Simulation summary

a shorted capacitor of wurtzite AlN (0001) between WSi2(110) electrodes, 8 cation planes thick, tetragonal WSi2 strained to fit the film, abrupt single-domain model, polarized from bottom to top, with one N moved from the film's outermost layer into the electrode at the bottom interface, one per 75 Å², neutral cell, planes counted from the interface that the polarization points away from by r2SCAN+rVV10 (remark: not checked against measurements; an electrode reconstructed) => cation–anion polar displacement along the film normal in cation plane 7 0.59 angstrom, cation–anion polar displacement along the film normal in cation plane 8 0.63 angstrom